First-principles data

ScInN2 in P3m1, No. 156 was studied in N12, where its volume equals 13.8 Å³ per atom.
Within PBEsol, MgNbNi2 in Fm-3m is found to have a volume of 13.7 Å³ per atom.
Within PBEsol, TaTiMn4B2 in Amm2 is found to have a volume of 10.5 Å³ per atom.
Within r2SCAN, ZnSn2PbTe4 in Pmm2, No. 25 (at 0.5 GPa) is found to have a volume of 31.5 Å³ per atom.
Within MACE-MPA-0 (machine-learned potential), G-phase Al12Mn is found to have a volume of 15.7 Å³ per atom.
GaBP2 in P3m1 (-0.8% biaxial strain in the (11-20) plane) was studied in PET-MAD-S 1.6 (machine-learned potential), where its volume equals 15.5 Å³ per atom.
Within MACE-MPA-0 (machine-learned potential), Ru2CdP in Cmcm, No. 63 (remark: doubtful: it relaxed to a cell whose proportions differ from the given one's by over 8%) is found to have a volume of 15.4 Å³ per atom.
ZrHf2Se4Te2 in P-3m1, No. 164 (+1.5% biaxial strain in the (0001) plane) was studied in rev-vdW-DF2, where its volume equals 27.3 Å³ per atom.